Calculated properties

DFT-HSE06 run on La3IrCuNiAl3 (space group P-62m) (remark: doubtful: it includes the strain energy of another functional's geometry) finished: formation enthalpy = -0.6 eV per atom
DFT-HSE06 run on MnNi2Co3 (space group C2/m) (remark: doubtful: it includes the strain energy of another functional's geometry) finished: formation enthalpy = -0.1 eV per atom
DFT-PBEsol run on GaInSe₆Zn₃ (space group R3) finished: formation enthalpy = -0.6 eV per atom
r2SCAN+D3(BJ) run on PtS₄Zr (space group P1̄) finished: formation enthalpy = -1.1 eV per atom
rVV10 run on HfNbS₄ (space group P3̄m1) finished: formation enthalpy = -1.4 eV per atom
rSCAN run on O₄ScTa (space group Cmmm) finished: formation enthalpy = -3.5 eV per atom
SCAN run on Pb₂Y (space group Cmcm) (remark: doubtful: it includes the strain energy of another functional's geometry) finished: formation enthalpy = -0.6 eV per atom; vs experiment: Pb2Y (phase not stated): formation enthalpy = -111.7 kJ/mol (direct isoperibol calorimetry)
BLYP run on Fe7Ga (space group I4/mmm) (remark: doubtful: it includes the strain energy of another functional's geometry) finished: formation enthalpy = 0.0 eV per atom
DFT-PBEsol run on MnNb₅Pt₄ (space group P4/mmm) finished: formation enthalpy = -0.5 eV per atom
DFT-HSE06 run on Al4NP2Sb (space group Ima2) (remark: doubtful: it includes the strain energy of another functional's geometry) finished: formation enthalpy = -0.4 eV per atom
DFT-PBEsol run on CoMn₂O₆V (space group R3) (remark: doubtful) finished: formation enthalpy = -1.7 eV per atom
DFT-PBEsol run on CrRh₂Sn (space group Fm3̄m) finished: formation enthalpy = -0.2 eV per atom
WC run on Sb₃Sn (space group R3̄m) (remark: doubtful: it includes the strain energy of another functional's geometry) finished: formation enthalpy = 0.0 eV per atom
rev-vdW-DF2 run on ZrSnSSe3 (space group Cm) finished: formation enthalpy = -0.9 eV per atom
MACE-MPA-0 (machine-learned potential) run on Pd₃V (space group Pm3̄m) finished: formation enthalpy = -0.2 eV per atom
MACE-MPA-0 (machine-learned potential) run on InNiPtRu (space group F4̄3m) finished: formation enthalpy = 0.1 eV per atom
DFT-PBEsol run on In5GaP3Sb3 (space group P3m1) finished: formation enthalpy = -0.1 eV per atom
DFT-HSE06 run on AuPd₂Sn (space group P4/mmm) finished: formation enthalpy = -0.5 eV per atom
PET-OMat-S (machine-learned potential) run on CsFe2Sb2 (space group I4/mmm) (remark: doubtful: it relaxed to a cell whose proportions differ from the given one's by over 8%) finished: formation enthalpy = 0.0 eV per atom
DFT-r2SCAN run on Co₆Ga₆Mn (space group Immm) finished: formation enthalpy = -0.2 eV per atom
rev-vdW-DF2 run on F₆GaSnTl (space group P3) finished: formation enthalpy = -2.4 eV per atom
MACE-MPA-0+D3(BJ) (machine-learned potential) run on Ca₂In₄O₉Sr (space group R32) finished: formation enthalpy = -2.3 eV per atom
DFT-PBEsol run on HfSe₆VZr (space group P3m1) finished: formation enthalpy = -0.8 eV per atom
PET-MAD-S 1.6 (machine-learned potential) run on As₂In₅N₂P (space group Imm2) finished: formation enthalpy = -0.1 eV per atom
PET-MAD-S 1.6 (machine-learned potential) run on CaSnTe₂ (space group P4/mmm) finished: formation enthalpy = -1.1 eV per atom
SevenNet-0 (machine-learned potential) run on Sb4Ta2O11 (space group P-1) finished: formation enthalpy = -2.0 eV per atom
DFT-r2SCAN run on B₂BiCaO₇Sb (space group R3) finished: formation enthalpy = -2.2 eV per atom
LAK run on Bi₂CaFeO₆ (space group R3) (remark: doubtful: it includes the strain energy of another functional's geometry) finished: formation enthalpy = -1.7 eV per atom
DFT-r2SCAN run on PtPdSb4 (space group P4/mmm) finished: formation enthalpy = -0.2 eV per atom
DFT-r2SCAN run on Fe₆PdPt (space group C2/m), C2/m configuration (remark: doubtful: it relaxed to a cell whose proportions differ from the given one's by over 8%) finished: formation enthalpy = -0.1 eV per atom
vdW-DF-C09 run on FeHgO (space group C2/m), spins ferromagnetic (remark: doubtful: it includes the strain energy of another functional's geometry) finished: formation enthalpy = -0.5 eV per atom
rev-vdW-DF2 run on BiCdFO₂ (space group P2₁/m) finished: formation enthalpy = -1.6 eV per atom